First-principles data

LaSc2Ni9 (#166) was studied in DFT-r2SCAN, where its field gradient Vzz (La) equals 4.63 ×10²¹ V/m², its field gradient's asymmetry (La) equals 0.00, its quadrupole coupling size (La) equals 23.1 MHz, its highest NQR line (La) equals 4.95 MHz, its field gradient Vzz (Sc) equals 0.69 ×10²¹ V/m² and its field gradient's asymmetry (Sc) equals 0.00.
KNpH2Br8 (#2) was studied in r2SCAN+rVV10, where its electron density of states mass equals 4.5 m_e, its effective density of conduction states at 300 K equals 2.4e+20 per cm³, its distance to the next conduction band of its spin equals 0.01 eV, its distance to the conduction bottom of the other spin equals 0.01 eV, its hole mass equals 46 m_e and its hole density of states mass equals 10 m_e.
SrCd2As2 (#164) was studied in r2SCAN + SOC, where its valence split off energy equals 0.28 eV, its valence spin splitting equals 0.00 meV, its valence spin splitting coefficient α equals 0.00 eV Å, its conduction spin splitting equals 0.00 meV and its conduction spin splitting coefficient α equals 0.00 eV Å.
Ir2NiGa (#225) was studied in DFT-r2SCAN, where its volume equals 13 Å³ per atom.